Simulation summary

Task: estimate the PBE result for the (11-20) surface plane of rhombohedral SnGe<sub>3</sub> (R3m) (H-passivated thin film, t = 6.4 Å).
Answer: ionisation energy 4.7 eV

Q: What does PBEsol give for the (010) surface plane of monoclinic Ti<sub>2</sub>SiGe (C2/m) (7.3 Å thick)?
A: The surface energy per unit area is 1.8 J m-2.

Task: estimate the SevenNet-0 (machine-learned potential) result for the (010) surface plane of orthorhombic Ti<sub>9</sub>Se<sub>2</sub> (Pbam) (15.3 Å thick).
Answer: surface energy per unit area 1.2 J m-2

Q: What does LDA give for a (100) film of Ag3Sn (about 7 Å thick, with Pd for the outermost Ag)?
A: The work function is 4.9 eV.

Task: estimate the PBE result for the (110) surface plane of tetragonal Si<sub>2</sub>SnGe (P4/mmm) (5.4 Å thick).
Answer: work function 4.3 eV

Task: estimate the PBE result for aluminum substituting for cadmium (Al<sub>Cd</sub>) in rhombohedral MgCdZn<sub>3</sub>O<sub>5</sub> (R3m) (1 out of 4).
Answer: lattice parameter a 3.320 Å, c 40.62 Å, ⟨d<sub>NN</sub>⟩ (dopant site, 4-fold coordination) 1.804 Å and ΔV<sub>atom</sub>/V<sub>atom</sub> -1.899 %

Q: What does LAK give for a neutral P vacancy (site 2 of 3) in a sheet of SiP (36-atom cell, Si-rich) (remark: doubtful: it includes the strain energy of another functional's geometry)?
A: The formation energy is 2.7 eV.

Q: What does PBE give for tetragonal AgBS<sub>2</sub> (I-42d)?
A: The E<sub>form</sub> is -0.2 eV atom⁻¹.

Q: What does PET-MAD-S 1.6+D3(BJ) (machine-learned potential) give for Mg3Cd3TeS5 (P31m)?
A: The bulk modulus is 56 GPa.

Task: estimate the PBE+D3(BJ) result for the (110) surface of LiF (Fm-3m) (12.9 Å film).
Answer: calculated band-gap energy 6.1 eV
In the lab, bulk LiF (Fm-3m) shows a band gap of 14.2 eV (bulk).

Q: What does PET-OMat-S (machine-learned potential) give for the (110) surface plane of CsCl-type AlPd (6.5 Å thick)?
A: The surface energy per unit area is 1.1 J m-2.

Q: What does rev-vdW-DF2 give for hexagonal NbW<sub>2</sub>SnS<sub>8</sub> (P-6m2)?
A: The lattice parameter a is 3.312 Å and the c is 24.39 Å.

Task: estimate the LDA result for nitrogen substituting for boron (N<sub>B</sub>) (site 1 of 2) in hexagonal YSc<sub>3</sub>B<sub>8</sub> (P6/mmm) (1 out of 16) (remark: doubtful: it includes the strain energy of another functional's geometry).
Answer: substitution energy E<sub>sub</sub> -0.3 eV

Task: estimate the PBEsol result for 1T-PtSe<sub>2</sub>.
Answer: electronic DOS in a window of about ±0.4 eV centered on the Fermi energy 0.265 states/eV per atom

Task: estimate the HSE06@PBE result for the (11-20) surface of CuPt-ordered In2PAs (R3m) (6.3 Å film).
Answer: E<sub>vac</sub> − E<sub>CBM</sub> 4.4 eV

Task: estimate the PBE result for rhombohedral SnSi<sub>3</sub> (R3).
Answer: lattice parameter a 7.018 Å and c 20.06 Å